| Formula | Space group | System | lab value | Functional | Calculated Eg [eV] |
|---|---|---|---|---|---|
| niobium oxytrichloride | P-421m, No. 113 | +1.2% axial strain in the [100] direction | - | HSE06@PBE | 4.51 |
| NbTi2SnO8 | Imm2 | - | - | WC | 0.00 |
| Nb4ZrN5 | Immm, No. 71 | - | - | GGA-PBEsol | 0.00 |
| HfO2 | P42/nmc | - | HfO2 (phase not stated): band gap = 5.68 eV (approximate value) | GW (G0W0 from PBE) | 6.21 |
| rhombohedral SbI3 | R-3 | +2% biaxial strain in the (0001) plane | unstrained SbI3 (R-3): band gap = 2.2 eV | HSE06@PBE | 2.53 |
| WO3 | P-421m | - | WO3 (phase not stated): band gap = 2.8 eV (indirect, approximate) | HSE06@PBE | 2.79 |
| AlGaInAs3 | P3m1, No. 156 | at the lattice parameters of InGaAlSb3 | - | GGA-PBE | 0.00 |
| Si5C3Ge2 | Imm2, No. 44 | +1% axial strain in the [001] direction | - | DFT-LDA | 0.00 |